V₃Se₂ in I4/mmm by r2SCAN+rVV10 (remark: the magnetic order is undecided) → net spin moment 0.00 μB/atom
GeSi₂S₆ in C2/c by DFT (r2SCAN) → shear modulus G 20 GPa, modulus of elasticity 49 GPa
(100)-oriented Sc₆Te₂Se surface in C2/m by DFT (r2SCAN) → work function 3.69 eV
ZrTi₂Ge in Cmcm by DFT (r2SCAN) → cell volume per atom 18.1 Å³ per atom